{"formula": "MnNi3TeSe3", "sg": "R3m", "xc": "optB86b-vdW", "density of states within about 0.4 eV of the Fermi level [states/eV per atom]": 0.662}
{"formula": "HfTa2NbC4", "sg": "Pmm2", "xc": "r2SCAN", "density of states within about 0.4 eV of the Fermi level [states/eV per atom]": 0.304}
{"formula": "Ca2PdZn4Si3", "sg": "P-4m2", "xc": "r2SCAN", "density of states within about 0.4 eV of the Fermi level [states/eV per atom]": 0.299}
{"formula": "α-titanium", "sg": "P63/mmc", "case": "substitutional strontium, with 5.56% strontium", "xc": "WC", "density of states within about 0.4 eV of the Fermi level [states/eV per atom]": 1.372}